DFT results

MACE-MPA-0+D3(BJ) (machine-learned potential) predicts that HfZr2TiS4O4 (space group C2) has an average volume per atom of 17.1 Å3/atom.

GGA-PBE predicts that ZrNb$_3$C$_4$(11$\bar{2}$0) (space group R$\bar{3}$m) (4.8 Å thick) has an electronic DOS in a window of about ±0.2 eV centered on the Fermi energy of 0.607 states/eV per atom.

GGA-PBE predicts that the point defect V$_\text{Ti}$[0] (6-fold site) in TiO$_2$-B (36-atom supercell) has an average outward relaxation of the first-neighbor shell around the defect of 0.168 angstrom and a largest atomic shift in the host crystal of 0.383 angstrom.

r²SCAN gives TiVC$_2$(110) (space group P4/mmm) (10.5 Å thick) a γ$_{surf}$ of 1.45 J/m^2.

DFT-LDA predicts that Pt2Pd3 (space group C2/m) has an electronic DOS in a window of about ±0.4 eV centered on the Fermi energy of 1.590 states/eV per atom.

DFT-LDA gives the point defect V$_\text{Se}$[0] in ZrSnS$_3$Se (space group P3m1) (24-atom supercell) (remark: doubtful: the moment doesn't fit the electron count, so bands are partly filled on this k-mesh) a total spin moment m$_s$ of the cell of 1.333 μB and a largest atomic spin magnetic moment of 0.341 μB.

rSCAN gives the point defect S$_\text{Mo}$[0] in a sheet of MoW$_2$S$_6$ (36-atom cell, chemical potentials of the pure elements) (remark: doubtful: it includes the strain energy of another functional's geometry) a defect formation enthalpy ΔH$_f$ of 6.55 eV.

DFT-LDA gives SnSi$_5$(100) (space group I$\bar{4}$m2) (d$_{slab}$ = 7.9 Å, hydrogen termination) an E$_{vac}$ − E$_{VBM}$ of 4.54 eV.

r²SCAN predicts that Ge$_2$Sb$_2$Te$_5$(010) (space group Cm) (9.0 Å thick) has a mean nearest-neighbour (NN) spacing of 2.787 angstrom, a film thickness (nucleus to nucleus) of 6.362 angstrom and a shortest interatomic distance d$_{min}$ of 2.674 angstrom.

LAK gives hexagonal Na$_3$Bi(10$\bar{1}$0) (space group P6$_3$/mmc) (4.7 Å thick) a CBM depth below vacuum of 2.55 eV.

GGA-PBEsol gives LiAlF$_4$ (space group P$\bar{4}$3m) a heat of formation of -3.24 eV/atom.

MACE-MPA-0 (machine-learned potential) gives zinc-blende GaSb (space group F$\bar{4}$3m) an average volume per atom of 29.8 Å3/atom.

r²SCAN gives the point defect V$_\text{Co}$[0] in Co$_2$ZrSi$_2$ (space group I4/mmm) (25-atom cell, chemical potentials of the pure elements) a defect formation enthalpy ΔH$_f$ of 1.45 eV.

PET-OMAD-S (machine-learned potential) gives ordered HgS$_{0.5}$Se$_{0.5}$ (space group P3m1) a compression modulus of 53 GPa.

HSE06@PBE gives a (001)-oriented surface of galena (PbS) (8.8 Å thick) a CBM depth below vacuum of 3.23 eV. Measurements on PbS (Fm-3m) find an electron affinity of 4.6 eV (300 K).

r²SCAN predicts that the (100) surface of NaCuSe (space group P4/nmm) (4.0 Å film) has a γ$_{surf}$ of 0.46 J/m^2.

PET-OMAD-S (machine-learned potential) predicts that a neutral Ti vacancy in TiTaNbC3 (space group I4mm) (30-atom cell, from the pure elements) has a defect formation enthalpy ΔH$_f$ of 6.23 eV.

GGA-PBEsol gives Ti$_3$Sn$_2$Sb$_2$(001) (space group C2/m) (5.4 Å thick) a vacuum work function of 4.42 eV.

PBEsol+D3(BJ) predicts that the point defect V$_\text{Mg}$[0] in rutile MgF$_2$ (space group P4$_2$/mnm) (24-atom supercell) (remark: doubtful) has a total spin moment m$_s$ of the cell of 1.999 μB and a largest atomic spin magnetic moment of 0.312 μB.

GGA-PBE gives a two-dimensional crystal of GeBiSbTe₄ (remark: doubtful) an E$_{vac}$ − E$_{VBM}$ of 5.10 eV.

GGA-PBEsol gives a neutral Ni-on-Pt antisite in FePtNi6 (space group Fm-3m) (32-atom cell, from the pure elements) a defect formation enthalpy ΔH$_f$ of 0.32 eV.

GLLB-SC predicts that an isolated sheet of ordered Hf$_{0.5}$Zr$_{0.5}$S$_2$ (space group C2/m) (1-layer-thick film) has a calculated band gap of 2.41 eV.

GGA-PBEsol predicts that wurtzite CdS(10$\bar{1}$0) (14.3 Å thick) has an E$_{vac}$ − E$_{VBM}$ of 5.93 eV. When CdS (P63mc) is measured, the ionisation energy is 7.21 eV.

WC gives HfNbMo$_2$Co$_4$Si$_4$ (space group Pm) (remark: doubtful: it includes the strain energy of another functional's geometry) a heat of formation of -0.68 eV/atom.

HSE06@PBE predicts that a neutral S vacancy in Sn2SSe3 (space group P3m1) (24-atom cell) has a calculated largest E$_g$ near the Fermi energy of 0.860 eV and a calculated gap between the highest occupied and lowest unoccupied levels of 0.860 eV.

HSE06@PBE predicts that an isolated sheet of Sn$_3$Se$_2$S$_4$ (space group P$\bar{1}$) (1-layer-thick film) has a CBM depth below vacuum of 4.94 eV.

GGA-PBEsol predicts that Mn$_2$Co (space group Fmmm) has a unit-cell parameter a of 2.679 angstrom, a lattice parameter b of 3.958 angstrom, a unit-cell parameter c of 12.00 angstrom, a density of 8.810 g/cc, a mean nearest-neighbour (NN) spacing of 2.371 angstrom and a shortest interatomic distance d$_{min}$ of 2.362 angstrom.

SevenNet-0 (machine-learned potential) gives Li$_3$GaAl$_2$O$_6$(100) (space group C2/m) (8.7 Å thick) a γ$_{surf}$ of 1.79 J/m^2.

GGA-PBE gives ZrTiGe2Si2 (space group C2) (remark: doubtful: it includes the strain energy of another functional's geometry) a heat of formation of -0.47 eV/atom.

optB86b-vdW predicts that δ-MoN (space group P6$_3$mc) has an electronic DOS in a window of about ±0.4 eV centered on the Fermi energy of 0.391 states/eV per atom.

rVV10 gives ordered PdSe$_{1.5}$S$_{0.5}$ (space group P2$_1$) a unit-cell parameter a of 5.849 angstrom, a lattice parameter b of 7.558 angstrom, a unit-cell parameter c of 5.946 angstrom and a conventional-cell β of 90.30 degrees.

GGA-PBE gives a sheet of SnPbPt2S3Se5 a calculated band gap of 0.56 eV.